DFT results

When Na2Zr4As3O24P3 (R32) is calculated with r²SCAN, the As quadrupolar coupling constant C_Q (absolute value) is 9.33 MHz, the highest-frequency As NQR line is 4.87 MHz, the main component V_zz of the EFG tensor at P is 0.67 ×10²¹ V/m² and the (V_xx − V_yy)/V_zz at the P site is 0.19.
When Co2Sr3O5Cl2 (Imm2) is calculated with r2SCAN+U, the Cl quadrupolar coupling constant C_Q (absolute value) is 3.35 MHz and the highest-frequency Cl NQR line is 1.68 MHz.
We ran r2SCAN+rVV10 on C10H12ClNO3 (P21) and found that its Cl quadrupolar coupling constant C_Q (absolute value) is 68.0 MHz and its highest-frequency Cl NQR line is 34.2 MHz.
We ran r²SCAN on Rh3Pd2B2 (C2/m) and found that its B quadrupolar coupling constant C_Q (absolute value) is 0.479 MHz and its highest-frequency B NQR line is 0.254 MHz.
We ran r²SCAN on Fe4YB4 (P4_2/n) and found that its B quadrupolar coupling constant C_Q (absolute value) is 1.20 MHz and its highest-frequency B NQR line is 0.602 MHz.
When LiLaCe2N4 (Cmcm) is calculated with r²SCAN, the La quadrupolar coupling constant C_Q (absolute value) is 44.7 MHz, the highest-frequency La NQR line is 9.50 MHz, the main component V_zz of the EFG tensor at Ce is 11.8 ×10²¹ V/m² and the (V_xx − V_yy)/V_zz at the Ce site is 0.36.
When InYb2Ge2 (P4/mbm) is calculated with r²SCAN, the Ge quadrupolar coupling constant C_Q (absolute value) is 65.0 MHz and the highest-frequency Ge NQR line is 10.8 MHz.
When MoSi2-type CuHf2 (I4/mmm) is calculated with r²SCAN, the Cu quadrupolar coupling constant C_Q (absolute value) is 21.4 MHz and the highest-frequency Cu NQR line is 10.7 MHz.
We ran r²SCAN on LuInO3 (Pnma) and found that its In quadrupolar coupling constant C_Q (absolute value) is 149 MHz and its highest-frequency In NQR line is 24.4 MHz.
We ran r²SCAN on PdAu3In (Cmcm) and found that its In quadrupolar coupling constant C_Q (absolute value) is 56.0 MHz and its highest-frequency In NQR line is 9.33 MHz.
We ran r²SCAN on Pd6Ca5Ge6 (Im-3m) and found that its Ge quadrupolar coupling constant C_Q (absolute value) is 1.29 MHz and its highest-frequency Ge NQR line is 0.214 MHz.
We ran r²SCAN on ScNiIO6 (P-31c) and found that its Sc quadrupolar coupling constant C_Q (absolute value) is 19.8 MHz, its highest-frequency Sc NQR line is 4.25 MHz, its main component V_zz of the EFG tensor at I is 0.98 ×10²¹ V/m², its (V_xx − V_yy)/V_zz at the I site is 0.00, its I quadrupolar coupling constant C_Q (absolute value) is 16.4 MHz and its highest-frequency I NQR line is 4.91 MHz.
When Zn2Ti3N (P4_132) is calculated with r²SCAN, the Zn quadrupolar coupling constant C_Q (absolute value) is 8.60 MHz, the highest-frequency Zn NQR line is 2.58 MHz, the main component V_zz of the EFG tensor at N is -0.11 ×10²¹ V/m², the (V_xx − V_yy)/V_zz at the N site is 0.00, the N quadrupolar coupling constant C_Q (absolute value) is 0.056 MHz and the highest-frequency N NQR line is 0.042 MHz.
When CsAs4O6Br (P6/mmm) is calculated with r2SCAN+rVV10, the As quadrupolar coupling constant C_Q (absolute value) is 187 MHz, the highest-frequency As NQR line is 93.6 MHz, the main component V_zz of the EFG tensor at O is 10.3 ×10²¹ V/m², the (V_xx − V_yy)/V_zz at the O site is 0.88, the O quadrupolar coupling constant C_Q (absolute value) is 6.36 MHz and the highest-frequency O NQR line is 1.72 MHz.
When MgSrBaS3 (Pnma) is calculated with r2SCAN+rVV10, the Sr quadrupolar coupling constant C_Q (absolute value) is 17.0 MHz, the highest-frequency Sr NQR line is 2.79 MHz, the main component V_zz of the EFG tensor at Mg is 0.132 ×10²¹ V/m², the (V_xx − V_yy)/V_zz at the Mg site is 0.86, the Mg quadrupolar coupling constant C_Q (absolute value) is 0.635 MHz and the highest-frequency Mg NQR line is 0.172 MHz.
When ordered Pt3In0.5Ga0.5 (P4/mmm) is calculated with r²SCAN, the Ga quadrupolar coupling constant C_Q (absolute value) is 3.23 MHz and the highest-frequency Ga NQR line is 1.62 MHz.
When PuCaO2Br (P2_1/m) is calculated with r2SCAN+U, the Br quadrupolar coupling constant C_Q (absolute value) is 25.5 MHz and the highest-frequency Br NQR line is 13.1 MHz.
We ran r²SCAN on matteuccite (NaHSO4·H2O) and found that its S quadrupolar coupling constant C_Q (absolute value) is 9.46 MHz and its highest-frequency S NQR line is 4.74 MHz.
We ran r2SCAN+U+rVV10 on MnSr2O3Br (P4/nmm) and found that its Br quadrupolar coupling constant C_Q (absolute value) is 15.2 MHz and its highest-frequency Br NQR line is 7.62 MHz.
We ran r²SCAN on PtNa2Cl2F4 (C2/m) and found that its Cl quadrupolar coupling constant C_Q (absolute value) is 51.6 MHz, its highest-frequency Cl NQR line is 25.8 MHz, its main component V_zz of the EFG tensor at F is 21.1 ×10²¹ V/m² and its (V_xx − V_yy)/V_zz at the F site is 0.10.
When PdZrSb (Pnma) is calculated with r²SCAN, the Pd quadrupolar coupling constant C_Q (absolute value) is 30.0 MHz, the highest-frequency Pd NQR line is 8.55 MHz, the main component V_zz of the EFG tensor at Sb is 11.4 ×10²¹ V/m², the (V_xx − V_yy)/V_zz at the Sb site is 0.57, the Sb quadrupolar coupling constant C_Q (absolute value) is 150 MHz and the highest-frequency Sb NQR line is 42.6 MHz.
When C13H16ClN5O3PtS (P-1) is calculated with r2SCAN+rVV10, the Cl quadrupolar coupling constant C_Q (absolute value) is 35.6 MHz and the highest-frequency Cl NQR line is 18.0 MHz.
We ran r2SCAN+U on CoReO4 (Cmmm) and found that its Re quadrupolar coupling constant C_Q (absolute value) is 1475 MHz and its highest-frequency Re NQR line is 413 MHz.
We ran r²SCAN on Sr3Pd6Sn2 (Im-3m) and found that its Pd quadrupolar coupling constant C_Q (absolute value) is 121 MHz, its highest-frequency Pd NQR line is 32.7 MHz, its main component V_zz of the EFG tensor at Sn is 8.68 ×10²¹ V/m² and its (V_xx − V_yy)/V_zz at the Sn site is 0.00.